Pt5Ag4 (I4/mmm), (110) surface, 12.0 Å film by HSE06 => work function Φ 4.84 eV
La3Zn2Al (P4/mmm), (110) surface, 10.4 Å film by BEEF-vdW => work function Φ 3.13 eV